## wurtzite-stannite MgCu2SiSe4
r2SCAN with spin-orbit coupling results
relative weight of the Rashba component in the r2SCAN conduction-band-edge spin texture: 0.00 %
valley splitting energy at the top of the valence band with the r2SCAN meta-GGA: 0.000 meV

## Aurivillius-phase SrBi2Ta2O9 (Cmc21)
r2SCAN with spin-orbit coupling results
relative weight of the Rashba component in the r2SCAN conduction-band-edge spin texture: 48 %
single-axis share of the spin texture at the conduction band minimum in r²SCAN: 100 %
overall weight of one spin axis in the CB-edge spin texture with the r2SCAN meta-GGA: 100 %
valley splitting energy at the top of the valence band with the r2SCAN meta-GGA: 0.000 meV

## HgCd4S5 (R3m)
r2SCAN with spin-orbit coupling results
relative weight of the Rashba component in the r2SCAN conduction-band-edge spin texture: 100 %
single-axis share of the spin texture at the conduction band minimum in r²SCAN: 50 %
overall weight of one spin axis in the CB-edge spin texture with the r2SCAN meta-GGA: 50 %
valley splitting energy at the top of the valence band with the r2SCAN meta-GGA: 0.000 meV

## ZnCd4Te5 (R3m)
r2SCAN with spin-orbit coupling results
relative weight of the Rashba component in the r2SCAN conduction-band-edge spin texture: 100 %
single-axis share of the spin texture at the conduction band minimum in r²SCAN: 50 %
overall weight of one spin axis in the CB-edge spin texture with the r2SCAN meta-GGA: 50 %
valley splitting energy at the top of the valence band with the r2SCAN meta-GGA: 0.000 meV